Simulation summary

1. wurtzite GaN with Sc on 8.33% of the cation sites, (0001) film at +3% biaxial strain, one quasi-random Ga44Sc4N48 cell: PBEsol (remark: not checked against measurements) kt^2 6.6 %
2. gaseous CrO2(NH2)2, name: diamidodioxochromium: r²SCAN-D4//ωB97X-D3(BJ) (remark: not checked against measurements; the double hybrid and the other functionals disagree; a structure keeps a stray imaginary mode) vertical IP 9.19 eV, adiabatic IP 9.04 eV, electron affinity (vertical) 0.73 eV, EA_ad 1.75 eV
3. ZnSe (F-43m), CTB on (111), rotational twin, in-plane biaxial tension, ε = +2%: PBEsol on r²SCAN geometries change in electron potential energy across the fault in the direction of the cation face 0.014 eV
4. the (210) surface of antipolar orthorhombic (Pbca) ZrO2, long axis a, bare, lowest termination found: r²SCAN+rVV10 (remark: not checked against measurements) surface energy 1.87 J/m²
5. ZnInGaO4 (R3m), Si_Zn center, ordered structure, charge state +2, phonon-carrier scattering neglected, defect concentration 1×10²⁰ cm⁻³, directionally averaged: r²SCAN + T-matrix and Boltzmann transport (remark: this method missed its lab check on dopants that give free carriers; the defect's scattering is probably a little low; the real, disordered material conducts heat much less well; probably a little high, from the phonon mesh) phonon thermal conductivity degradation (T = 300 K) 28 %, additional thermal resistivity at 300 K 15 m K/kW
6. perovskite BaTiO3 with 1 Y for Ti and 1 F for O in 8 formula units, lowest arrangement found, stress-free, space group P1: r²SCAN+rVV10 (remark: not checked against measurements) O contribution to the valence band maximum 0.99, Ti weight at the conduction band minimum (CBM) 0.89, O weight at the conduction band minimum (CBM) 0.09
7. alpha-quartz SiO2, O_i center, charge +1, spin 1/2, about C1 symmetry, nucleus: O with 1 O at 1.31 Å and 1 Si at 1.78 Å, with the most spin: PBEsol on HSE06 geometries ¹⁷O A_iso -16.3 MHz, ¹⁷O axial hyperfine parameter b with A∥ = a + 2b -74.9 MHz, electric quadrupole interaction constant eQV_zz/h of O-17 -13.4 MHz, atomic spin population (Voronoi partitioning) 0.431 electrons
8. gas-phase reaction B(OEt)3 → B(OEt)2 + OEt: CCSD(T)//PBE0-D3(BJ) (remark: not checked against measurements) bond dissociation energy at 298 K (as an enthalpy) 568.9 kJ mol⁻¹